Simulation summary

Q: What does DD-PBE0 + transition-state theory with r²SCAN prefactors give for interstitial H in amorphous In-Si-Zn oxide (In:Si:Zn = 3:1:2) (145-atom sample no. 1) (remark: a learned potential made the glass; the activation energy is too high, to judge by measurements on In-Ga-Zn oxides)?
A: The log₁₀(D / cm² s⁻¹) in charge state +1 at 100 °C is -18.8, the log₁₀(D / cm² s⁻¹) in charge state +1 at 200 °C is -15.1, the log₁₀(D / cm² s⁻¹) in charge state +1 at 300 °C is -12.7 and the log₁₀(D / cm² s⁻¹) in charge state +1 at 400 °C is -11.0.

Q: What does rev-vdW-DF2 give for inward migration of atomic oxygen at the (111) surface of platinum (adsorbed oxygen at 10.6 atoms per nm² (5 per cell), only the most loosely bound atom below the surface, moving from its most favorable site at most 2.15 Å deep to the most favorable one between 2.15 and 4.3 Å deep) (remark: not checked against measurements; the layer reconstructs the surface, and other reconstructions may be lower; the saddle leads to a state with a displaced host atom)?
A: The ZPE-uncorrected overall barrier is 0.88 eV, the change in the energy barrier on including zero-point energy is -0.04 eV and the rate prefactor ν at 300 °C is 9.7e+12 s⁻¹.

Task: estimate the r2SCAN meta-GGA result for an In atom (bonded to 6 O at 2.08 to 2.44 Å) in amorphous In-Ga-Zn oxide (In:Ga:Zn = 10:1:1) (defect-free, quenched sample 7) (remark: such values missed their lab check, which had only other elements; a learned potential made the glass).
Answer: nuclear quadrupole interaction constant C_Q(¹¹⁵In) -235 MHz and EFG tensor asymmetry 0.44

Task: estimate the r2SCAN meta-GGA result for an O atom (neighbours Ga at 1.82 Å (which has 4 O), Ga at 1.93 Å (5 O), In at 2.22 Å (2 O); 3.57 Å from the defect) at an O vacancy holding one H (charge -1; as H on metal; the missing O was bonded to 1 In and 2 Ga; nearest metals Ga at 1.8 Å, Ga at 2.0 Å, In at 2.5 Å, Zn at 3.3 Å and Ga at 3.4 Å) in amorphous oxide with a metal composition of In:Ga:Zn = 1:4:1 (remark: such values missed their lab check; a learned potential made the glass; it may ionize in a larger cell; metals trap two of the electrons, and in HSE06 such forms are almost never as stable as charge +1).
Answer: ¹⁷O quadrupole coupling constant (C_Q) 5.00 MHz and EFG tensor asymmetry 0.67

Task: estimate the ωB97M-V/SMD//B3LYP-D4 with 12 explicit outer waters result for H⁺ dissociation from aqueous [Fe(C$_{10}$H$_{12}$N$_2$O$_8$)(H$_2$O)]⁻ to form [Fe(C$_{10}$H$_{12}$N$_2$O$_8$)(OH)]²⁻ (ligand, in any protonation state: ethylenediaminetetraacetate) (remark: this method missed its lab check; the method's mean absolute error on like measurements is 1.6 log units).
Answer: −log K$_a$ at 25 °C 10.6 and ΔG°_rxn(25 °C) 60.5 kJ/mol

Q: What does r²SCAN+rVV10 give for Ho-doped m-HfO$_2$ (P21/c), 6.25 cat% Ho, with 1.56% compensating O vacancies (σ = 0, single SQS configuration, Hf$_{30}$Ho$_2$O$_{63}$)?
A: The average Born effective charge of Ho is 3.87 e, the average Born effective charge of Hf is 5.10 e and the average Born effective charge of O is -2.55 e.

Task: estimate the RPBE on r²SCAN geometries result for a substitutional Na impurity at the Ta site in TaN in P-62m (lowest-energy inequivalent site, rich limits bounded by the elemental phases or spontaneous vacancy formation, competing compounds not considered) (remark: not checked against measurements; may not be converged with the cell's size).
Answer: solution energy of Na under Ta-rich conditions, relative to bulk Na 1.89 eV and solution energy of Na under N-rich conditions, relative to bulk Na -0.07 eV

Task: estimate the r²SCAN on HSE06 geometries result for a Si-on-Hf antisite neighboring a substitutional Y impurity at the Hf site in hafnon (HfSiO$_4$) (charge -2, spin 1/2, about C1 symmetry, nucleus: O with 1 Si at 1.60 Å and 1 Hf at 2.13 Å, 2.48 Å from the atom with the most spin).
Answer: quadrupolar coupling constant χ of oxygen-17 -2.42 MHz and Voronoi spin population of the atom 0.055 electrons

Q: What does RPBE//r²SCAN+rVV10 give for the reaction SiH3CH3(g) → SiH2CH3* + H* (dissociative adsorption) at the two atoms of one dimer (bare Si and bare Si) on adsorbate-free Si(001)-(2×1) strained biaxially by +1.5% in the surface plane (slab model with a 2.44 nm² lateral cell) (remark: r2SCAN+rVV10 missed its lab check on barriers)?
A: The activation barrier relative to the adsorbed state is 0.16 eV and the overall barrier height, largest energy difference between any state and a later, higher one is 0.20 eV.

Task: estimate the optB88-vdW on rev-vdW-DF2 geometries result for an ordered monolayer of the phosphonic acid C10H6F17O3P (R-PO(OH)2 → RPO3H* + ½ H2, R = 1H,1H,2H,2H-perfluorodecyl) on adsorbate-free NiAl(110) (2-molecule cell, 2.47 molecules/nm²) (remark: not checked against measurements; noisy by about 0.05 eV).
Answer: work function of the unfunctionalized surface 4.87 eV

Task: estimate the HSE06-D3(BJ)//r²SCAN+rVV10 result for the etch step (*NH)SiF2(CH3) + HCl(g) → *NH2 + SiClF2(CH3)(g) (HCl breaking the last Si-N back bond) on α-cristobalite SiO$_2$(101) surface with 4.9 single silanols/nm² (simulation box with 1.63 nm² in-plane area) (remark: r2SCAN+rVV10 missed its lab check on barriers; a higher saddle may lie on the way; the saddle covers only a later part of the step).
Answer: activation barrier relative to the adsorbed reactants 0.45 eV, energy of the transition state with respect to the infinitely separated reactants 0.09 eV and maximum energy increase from any state to any later state along the reaction path, counting desorption 0.52 eV

Task: estimate the RPBE on rescaled r²SCAN geometries result for interstitial Cl diffusion in NbB$_2$ in P6/mmm (remark: not checked against measurements; the real crystal is probably full of vacancies, unlike this ideal one; the small cell strains the interstitial, raising its energy; the small cell strains the saddle, raising its energy).
Answer: activation barrier for 3D migration neglecting zero-point vibrational energy 0.77 eV and 3D diffusion barrier with r2SCAN zero-point correction 0.75 eV

Task: estimate the RPBE on r²SCAN geometries result for a substitutional Re impurity at the Si site in Ni$_3$Si in Pm-3m (remark: not checked against measurements).
Answer: defect formation energy of dissolved Re, chemical potentials fixed by bulk Re and bulk Si 2.20 eV

Task: estimate the PBE0-D3(BJ)//ωB97X-D3(BJ) result for the post-reactive complex in the gas-phase reaction of GeCl$_2$(NH$_2$)$_2$ with NH$_3$ to give GeCl(NH$_2$)$_3$ and HCl (spin singlet) (remark: not checked against measurements).
Answer: relative enthalpy ΔH at 298 K (isolated reactants taken as zero) 18.2 kJ/mol

Task: estimate the HSE06 hybrid DFT result for a near-interfacial As vacancy in the HfO$_2$/InAs(001) heterostructure (In-terminated substrate) (d = 1.9 Å from interface 1 on the InAs side, upper InAs (001) face with cation termination contacting HfO$_2$, 4×In coordination) (remark: one site in one model; this method missed its lab check).
Answer: isotropic part of the 115In hyperfine tensor at the atom with the largest spin, charge state -4 3218.8 MHz

Q: What does HSE06+D3(BJ) give for an O vacancy near the interface between amorphous Al$_2$O$_3$ and monolayer MoS$_2$, Al$_2$O$_3$ on top (6.2 Å from interface 1 in a-Al$_2$O$_3$, coordinated by 3 Al) (remark: one site in one model; one charge is only metastable; this method missed its lab check)?
A: The defect level (+1/0) above the valence band edge of monolayer MoS$_2$ is 2.50 eV, the (+1/0) charge transition level relative to the monolayer MoS$_2$ CBM, measured downward is -0.38 eV, the +1/0 CTL referenced to the VBM of amorphous Al$_2$O$_3$ is 3.32 eV and the (+1/0) charge transition level below the CBM of amorphous Al$_2$O$_3$ is 2.12 eV.

Task: estimate the harmonic transition-state theory on r²SCAN+rVV10//rev-vdW-DF2 result for the reaction Ru(C2H5)Cp(CO)2* → Ru(CH3CH)Cp(CO)2* + H* on Ru(10-15) precovered with 8.9 CO per nm² (1.69 nm² cell) (remark: the same calculation in rev-vdW-DF2 missed its lab check on clean surfaces' barriers; may be too fast, as any rise to the separated fragments isn't counted).
Answer: base-10 logarithm of the forward reaction rate constant in s⁻¹ at 200 °C 13.0, base-10 logarithm of the forward reaction rate constant in s⁻¹ at 300 °C 13.1 and base-10 logarithm of the forward reaction rate constant in s⁻¹ at 400 °C 13.1

Task: estimate the LAK on r²SCAN geometries result for C-substituted GaSb (F-43m, 3.12% C occupancy on the Sb site, 5.5×10²⁰ cm⁻³) (ordered doping with neutral centers, lattice parameters constrained to undoped r2SCAN+rVV10 values, excluding spin-orbit coupling) (remark: the same calculation in HSE06 missed its lab check).
Answer: Burstein–Moss shift ΔE$_{BM}$ (undoped host, rigid bands, same hole concentration) 0.471 eV, Drude effective mass for an equal density of holes in the rigid bands of the undoped host 0.325 m0 and unscreened Drude plasma frequency of the pure host with equivalent rigid-band hole doping 1.53 eV

Q: What does r²SCAN+rVV10 give for a C atom (bonded to H, 2 C and Ru; one of 4 alike) of intact adsorbed (benzene)(1,3-cyclohexadiene)ruthenium on pristine RuAl (110) facet (areal coverage of 1.00 per square nanometer) (remark: partly dissociated, with a bond stretched by over 18%; at best metastable, as a reacted form is lower)?
A: The height above the topmost non-hydrogen atom of the adsorbate-free surface is 2.7 Å.

Q: What does PBEsol on HSE06 geometries give for a substitutional Hf impurity at the La site neighboring a substitutional Hf impurity at the La site in hexagonal La$_2$O$_3$ (q = +1, S = 1/2, approximately C1 symmetry) (remark: this charge is never the stable one)?
A: The total spin population on the Hf atoms is 0.12 electrons, the total spin population on the La atoms is 0.46 electrons and the total spin population on the O atoms is 0.43 electrons.

Q: What does HISS give for a substitutional B impurity at the Ge site neighboring a Ge vacancy defect in zinc-blende SiGe (ordered alloy, total magnetic moment 0 μB for q = -1 and 1 μB for q = -2, metastable configuration for q = -1) (remark: the same atoms are lower as another defect; the spin is unsure; the pair isn't bound at some charges; other motions may carry the capture; such barriers missed their lab check, and real ones can be far lower)?
A: The nonradiative electron capture barrier in the Marcus approximation, charge state -1 before capture is 0.13 eV.

Q: What does HISS give for a substitutional fluorine impurity (F_O) in an amorphous oxide of Ga and Zn in the atomic ratio 1:2 (mean value over the sites) (remark: a learned potential made the glass; not checked against measurements; some of its traps are shallow in r2SCAN, and may ionise in a larger cell)?
A: The E$_c$ − ε(1+/1−) is -0.11 eV.

Q: What does RPBE on rescaled r²SCAN geometries give for one carbon atom introduced into the amorphous Ti$_{35}$Al$_{15}$N$_{50}$ structure (one supercell, at the highest saddle point of the lowest-barrier percolating path, neighbors N 1.81, Ti 2.00, Ti 2.02, Ti 2.06, Ti 2.19, Ti 2.24 Å, no zero-point energy) (remark: not checked against measurements; an unconverged hop may be higher; for H in metallic glasses such barriers are mostly above the measured ones; a learned potential made the glass)?
A: The E$_P$ per atom, from diamond is 2.97 eV.

Task: estimate the LC-ωPBE-D3(BJ)/SMD//B3LYP-D4 result for HF$_2$⁻-mediated Zr–O bond scission in the ZrO$_2$ model cluster Zr(OH)F$_2$-OZr(OH)$_3$ in water (3 additional explicit H₂O, etchant at 1 mol L⁻¹, path starting with binding of the new group at the metal center) (remark: this method missed its lab check; includes the metal's uptake of water; the metal may hold too few waters; forms with a further bridge, which can be much lower, were left out).
Answer: free energy of the pre-reaction complex with respect to the isolated reactants at 25 °C -74.2 kJ/mol, first transition-state free energy with respect to infinitely separated reactants (zirconium–fluorine bond formation and hydrogen transfer, 25 °C) -61.0 kJ/mol, ΔG for forming the first intermediate, with the bond unbroken and a new non-water ligand on the metal, from the separate reactants at 25 °C -131.5 kJ/mol, Gibbs energy of the second transition state relative to the separated reactants (Zr-F forms, Zr-O breaks and H transfer, 25 °C) -98.5 kJ/mol, G$_{rel}$ of intermediate 2 after coordination of a new non-water ligand to the metal and before bond cleavage (25 °C, reference: separated reactants) -160.1 kJ/mol and Gibbs free energy of TS3 (Zr-O bond cleavage) relative to the separated reactants at 25 °C -111.9 kJ/mol